near-interface O vacancy in GeO2/Ge(001), a-GeO2 side, 4.9 Å from interface 2, site with 2 Ge nearest neighbors by r²SCAN (remark: one site in one model; one charge is only metastable; not converged with the cell's size; the same calculation in HSE06 missed its lab check) -> transition level above valence band of Ge (+2/+1) -0.28 eV, transition level above valence band of Ge (+2/0) -0.29 eV, transition level above valence band of Ge (+1/0) -0.30 eV